Computed values

* amorphous In-Zn mixed oxide with a molar In-to-Zn ratio of 1:5, Zn atom (bonded to 4 O; 3.95 Å from the defect) at an O vacancy holding one H (charge +1; as H on metal; the missing O was bonded to 1 In and 3 Zn; nearest metals In at 2.0 Å, Zn at 2.1 Å, Zn at 2.3 Å, Zn at 3.1 Å and Zn at 3.2 Å): HSE06 on r2SCAN geometries (remark: such values missed their lab check; a learned potential made the glass) ⁶⁷Zn quadrupole coupling constant (C_Q) 21.5 MHz
* amorphous Ga-Zn mixed oxide with a molar Ga-to-Zn ratio of 1:5, Zn atom (bonded to 4 O at 1.91 to 2.08 Å) (the lower in coupling of 2 such), melt-quench model no. 4, without defects: HSE06 on r2SCAN geometries (remark: such values missed their lab check; a learned potential made the glass) ⁶⁷Zn quadrupole coupling constant (C_Q) 24.8 MHz
* amorphous Ga-Zn mixed oxide with a molar Ga-to-Zn ratio of 1:1, Zn atom (bonded to 4 O at 1.90 to 2.18 Å), melt-quench model no. 4, without defects: r²SCAN (remark: such values missed their lab check; a learned potential made the glass) ⁶⁷Zn quadrupole coupling constant (C_Q) -33.5 MHz, asymmetry parameter of the nuclear quadrupole interaction 0.40